B3LYP-D4/C-PCM with no outer waters predicts that aqueous [Mn(C3H4N2)2(H2O)4]²⁺ (octahedral, sextet, ligand bound by 2 ring N, protonated at ring N ×2; ligand, in any protonation state: imidazole) has an O–H bond length of the H with the most positive partial charge of 0.971 Å, a zero-point vibrational energy of 633.4 kJ/mol and a coordination number of Mn of 6.

B3LYP-D4/C-PCM with no outer waters gives aqueous [Fe(C3H4N2)2(H2O)4]²⁺ (octahedral, quintet, ligand bound by 2 ring N, protonated at ring N ×2; ligand, in any protonation state: pyrazole) an O–H bond length of the H with the most positive partial charge of 0.971 Å, a zero-point vibrational energy of 640.8 kJ/mol and a coordination number of Fe of 6.

B3LYP-D4/C-PCM with no outer waters predicts that aqueous [Sc(C6H4O2)2(H2O)2]⁻ (distorted octahedral, singlet, ligand bound by 4 phenolic O; ligand, in any protonation state: catecholate) has an O–H bond length of the H with the most positive partial charge of 0.971 Å, a zero-point vibrational energy of 578.1 kJ/mol and a coordination number of Sc of 6.

B3LYP-D4/C-PCM with no outer waters predicts that aqueous [Cd(C2H8N2)2(H2O)2]²⁺ (distorted octahedral, singlet, ligand bound by 4 amine N; ligand, in any protonation state: ethylenediamine) has an O–H bond length of the H with the most positive partial charge of 0.971 Å, a zero-point vibrational energy of 721.6 kJ/mol and a coordination number of Cd of 6.

B3LYP-D4/C-PCM with no outer waters predicts that the [WO₃(C₉H₆NO)(OH)]²⁻ dianion in the aqueous phase (distorted octahedral, singlet, ligand bound by 1 phenolic O and 1 ring N; ligand, in any protonation state: 8-hydroxyquinolinate) has an O–H bond length of the H with the most positive partial charge of 0.967 Å, a zero-point vibrational energy of 397.6 kJ/mol and a coordination number of W of 6.